Simulation summary

SrCaMg2Au4 (R-3m); DFT (r2SCAN); average Sr Bader charge 1.42 e; average Ca Bader charge 1.43 e; average Mg Bader charge 1.52 e; average Au Bader charge -1.47 e
HoPtAs (P63/mmc); DFT (r2SCAN); real part of the dielectric function at 633 nm 3.3; imaginary part of the dielectric function at 633 nm 14
Y₅BTe₄ (No. 79); r²SCAN+rVV10; average Y Bader charge 1.67 e; average B Bader charge -2.47 e; average Te Bader charge -1.47 e
Pt₂Si₃ (No. 62); DFT (r2SCAN); mean atoms-in-molecules (AIM) basin volume for Pt 21.4 Å³; mean atoms-in-molecules (AIM) basin volume for Si 12.4 Å³
half-Heusler ZrFeTe; hybrid DFT (HSE06); calculated bandgap energy 1.78 eV
MnPt2Zn2 (Cmmm); DFT (r2SCAN); calculated bandgap energy 0.00 eV
SrMg2Ga2 (I4/mmm); DFT (r2SCAN); wavelength of the dip in R(λ) 410 nm; minimum reflectance of the dip 39 %
C₆H₉GdO₉ (No. 4); r²SCAN+rVV10; magnetization 0.35 T
V₅KSe₈ (No. 8); DFT (r2SCAN); shear modulus 31.7 GPa; modulus of elasticity 79.7 GPa; Poisson coefficient 0.26; ρ_calc 5.14 g cm⁻³; K 54.3 GPa; universal anisotropy index A^U 0.38
Cu₂Se (cuprous selenide) (No. 96); r²SCAN shifted to the HSE06 gap; calculated onset–gap separation (E_onset − E_gap) 0.25 eV; optical absorption edge at 10 μm⁻¹ (direct transitions only) 2.23 eV; direct optical absorption coefficient α at λ = 589 nm 8.3 per μm; ideal solar cell efficiency η (thickness L = 0.5 μm, direct absorption) 24.5 %
SrTl₂KBr₅ (No. 36); r²SCAN+rVV10; average K Bader charge 0.83 e; average Tl Bader charge 0.69 e; average Sr Bader charge 1.58 e; average Br Bader charge -0.76 e
IrMnMgO₆ (No. 163); r²SCAN+U; largest spin magnetic moment in an atom-centered sphere 2.62 μB; altermagnetic stabilisation energy, min E_other − min EAM -22 meV per magnetic atom